DFT results

Formula & Symmetry & Case & Theory & Remark & Result \\
\hline
CeB12 & Fm-3m & (331) surface & r²SCAN & - & E$_{vac}$ − E$_{F}$ 3.83 eV \\
Ba$_{16}$MnHf$_{7}$O$_{32}$ & P4/mmm & - & r²SCAN & - & density 7.24 g/cm^3; energy relative to competing phases 7 meV atom⁻¹; E$_{coh}$ 6.38 eV per atom \\
CuCdGaS$_{3}$ & Cm & - & r²SCAN & - & formation energy E$_{f}$ of the most favorable swap defect between two different elements 0.26 eV \\
orthorhombic CaHfO3 & Pnma & (010) surface & r2SCAN+rVV10 & from the mean of two faces 1.5 eV apart; about 1.2 eV more on a face of like energy & EA (semi-local DFT) 0.63 eV; semi-local DFT ionization potential (IP) 5.67 eV \\
Cd$_{2}$ZnS$_{3}$ & Imm2 & substitutional gold on the zinc site & r2SCAN, against HSE06's band edges & - & acceptor transition level relative to the valence band maximum 1.20 eV; energy separation between the deepest defect level and the nearest band edge 1.17 eV \\
Hf$_{6}$OsMo$_{11}$O$_{48}$ & Cm & - & r2SCAN+rVV10 & - & shear modulus 23 GPa; modulus of elasticity in tension 56 GPa \\
(051) Cu$_{11}$Ga$_{3}$ surface & Amm2 & - & r²SCAN & - & γ$_{surf}$ 1.40 J/m2 \\
Na$_{4}$WO$_{5}$ & P-1 & - & r²SCAN & - & formation energy from the elements -2.18 eV per atom \\
(130) CuHf$_{6}$N$_{4}$ surface & Cmcm & - & r²SCAN & - & E$_{vac}$ − E$_{F}$ 3.30 eV \\
Hf$_{6}$RuPb$_{2}$ & P-62m & - & r²SCAN & - & density 13.50 g/cm^3; energy relative to competing phases 14 meV atom⁻¹; E$_{coh}$ 5.83 eV per atom; DOS at E$_{F}$ 0.72 per eV per atom \\
La16Pd31SnB32C16 & I-42m & - & r²SCAN & - & net spin moment 0.00 μB per atom \\
Th$_{3}$Pd$_{2}$Cu & P2$_{1}$/m & - & r²SCAN & - & density 11.27 g/cm^3; energy relative to competing phases 13 meV atom⁻¹; E$_{coh}$ 5.53 eV per atom; DOS at E$_{F}$ 0.76 per eV per atom \\
magnesium boronitride & P6$_{3}$/mmc & - & HSE & - & calculated direct gap E$_{g}$^dir 2.53 eV \\
Mg$_{2}$Ni$_{4}$C & I4$_{1}$/amd & - & r²SCAN & - & B$_{0}$ 143 GPa \\
Tm$_{4}$Ge$_{3}$Si & Pmm2 & - & r²SCAN & - & B$_{0}$ 94 GPa \\
KCuTe & P6$_{3}$/mmc & neutral copper monovacancy, Cu-rich & r2SCAN+rVV10 & - & formation energy E$_{f}$ -0.24 eV \\
wolframite-type ScTaO4 & P2/c & - & HSE & - & calculated bandgap 5.81 eV \\
(110) chalcopyrite copper gallium ditelluride surface & I-42d & - & the study of adsorption in HSE06+D4 (starting from r2SCAN+rVV10's structures) & - & energy change on oxygen adsorption using the HSE06 hybrid functional with Grimme's D4 dispersion 1.58 eV; energy change on sulfur adsorption using the HSE06 hybrid functional with Grimme's D4 dispersion 0.16 eV; HSE06-D4 adsorption energy of O relative to that of S 1.414 eV \\
Sc2Ni2Sn & P4/mbm & - & GGA-PBEsol & - & net spin moment 0.00 μB per atom \\
Y5ZrN6 & C2/m & - & r²SCAN & - & average volume per atom 14.1 Å^3/atom \\
(310) Zr$_{9}$O$_{2}$N$_{4}$ surface & C2/m & - & r²SCAN & - & γ$_{surf}$ 1.54 J/m2 \\
(10-12) YPt$_{2}$Al surface & P6$_{3}$/mmc & - & r²SCAN & - & E$_{vac}$ − E$_{F}$ 3.91 eV \\
(010) Tl$_{4}$As$_{2}$S$_{5}$ surface & Cm & - & band alignment in G0W0 (on r2SCAN's bands) & a learned potential puts a cut that couldn't be used 0.09 J/m² lower & G0W0 ionization potential of the most stable surface 5.80 eV; E$_{vac}$ − E$_{CBM}$ (G0W0, most stable face) 3.98 eV \\
Fe5CoAl6 & P2/m & - & r²SCAN & the magnetic order is undecided & largest atomic magnetic moment 2.22 μB; magnetisation μ$_{0M}$ 0.00 T; abs(P(E$_{F}$)) 0.00 %; energy advantage of parallel spin alignment over the best alternative arrangement -2 meV per magnetic atom \\
Sc$_{3}$Hf$_{2}$Sb$_{3}$ & P6$_{3}$/mcm & - & r²SCAN & - & elongation of the equilibrium crystal shape 1; flatness of the crystal's equilibrium form 1.01; fractional area of the dominant set of symmetry-equivalent faces on the Wulff polyhedron 37.9 %; mean surface energy of the equilibrium morphology 1.27 J/m2; energy of formation of a 5 nm nanocrystal -0.596 eV per atom; ECS sphericity 0.96 \\
(103) ZrPt$_{2}$Si$_{2}$ surface & I4/mmm & - & r²SCAN & - & γ$_{surf}$ 1.13 J/m2 \\
CsSm$_{2}$CuSe$_{4}$ & Cmcm & - & r²SCAN & another defect is cheaper & formation energy E$_{f}$ of the most favorable swap defect between two different elements 2.51 eV \\
lithium lead triiodide & R-3 & - & r²SCAN & - & net spin moment 0.00 μB per atom \\
(10-1) Cu$_{2}$ZnSiSe$_{2}$S$_{2}$ surface & Pc & - & r²SCAN & - & γ$_{surf}$ 0.46 J/m2 \\
(101) Fe3C-type Pt$_{3}$Si surface & - & - & GGA-PBEsol & - & E$_{vac}$ − E$_{F}$ 5.51 eV \\
KGaTe$_{2}$ & I4/mcm & - & r2SCAN+rVV10 & - & formation energy from the elements -0.84 eV per atom \\
lithium zinc arsenide & P4/nmm & elements: metals & r²SCAN & - & formation energy E$_{f}$ of the most favorable swap defect between two different elements 0.55 eV \\